First-principles data

a free-standing (001) film of 6 cation layers cut from monoclinic (P21/c) Hf0.5Zr0.5O2, Hf and Zr in alternate planes, with 4 H2O taken up on each face per 27 Å² cell / PBEsol on r2SCAN+rVV10 geometries (remark: not checked against measurements; some molecules are loosely bound and turn easily; sensitive to the arrangement of H) / magnitude of the difference between its faces' vacuum levels 0.16 eV
freestanding HfO$_2$ membrane with (111) faces and 5 cation layers, derived from the monoclinic P21/c polymorph, with 3 adsorbed HCl per face in a 49 Å² surface unit cell / LDA on r2SCAN+rVV10 geometries (remark: not checked against measurements; sensitive to the arrangement of H) / magnitude of the difference between its faces' vacuum levels 0.00 eV